r2SCAN+rVV10 run on Bi3Se4 (C2/m) finished: G = 9.2 GPa, Young's modulus of elasticity = 25.8 GPa, Poisson's ratio σ = 0.40, mass per unit volume = 7.25 g/cm^3, K = 41.0 GPa, universal elastic anisotropy (A_U) = 0.37
r²SCAN run on LuOsB2 (Pnma) finished: G = 142 GPa, Young's modulus of elasticity = 354 GPa, Poisson's ratio σ = 0.24, mass per unit volume = 13.5 g/cm^3, K = 229 GPa, universal elastic anisotropy (A_U) = 0.30
r²SCAN run on Pd₃NiTi₂HfAs₄ (Pm, No. 6) finished: G = 58.4 GPa, Young's modulus of elasticity = 154 GPa, Poisson's ratio σ = 0.32, mass per unit volume = 8.72 g/cm^3, K = 139 GPa, universal elastic anisotropy (A_U) = 0.22
r²SCAN run on CaBa₂O₂F₂ (I4/mmm, No. 139) finished: G = 29.9 GPa, Young's modulus of elasticity = 78.3 GPa, Poisson's ratio σ = 0.31, mass per unit volume = 4.85 g/cm^3, K = 68.9 GPa, universal elastic anisotropy (A_U) = 2.5
r²SCAN run on Bi₆Ca₄O₁₃ (Amm2, No. 38) finished: G = 29.1 GPa, Young's modulus of elasticity = 75.7 GPa, Poisson's ratio σ = 0.30, mass per unit volume = 7.18 g/cm^3, K = 62.3 GPa, universal elastic anisotropy (A_U) = 0.87
r²SCAN run on Sn₂Pd₄Sr₃ (C2/m, No. 12) finished: G = 22.9 GPa, Young's modulus of elasticity = 61.3 GPa, Poisson's ratio σ = 0.34, mass per unit volume = 6.82 g/cm^3, K = 60.3 GPa, universal elastic anisotropy (A_U) = 0.69
r²SCAN run on Al₂GaCu₃Se₆ (C2, No. 5) finished: G = 31.7 GPa, Young's modulus of elasticity = 82.9 GPa, Poisson's ratio σ = 0.31, mass per unit volume = 5.03 g/cm^3, K = 71.2 GPa, universal elastic anisotropy (A_U) = 0.77
r²SCAN run on Al₄Sr₉Ba₃O₁₆F₄ (P422, No. 89) finished: G = 61.4 GPa, Young's modulus of elasticity = 153 GPa, Poisson's ratio σ = 0.24, mass per unit volume = 5.16 g/cm^3, K = 99.1 GPa, universal elastic anisotropy (A_U) = 0.08